We ran r²SCAN on B2Te3S6 (R-3c) and found that its ΔHf is -0.12 eV/atom.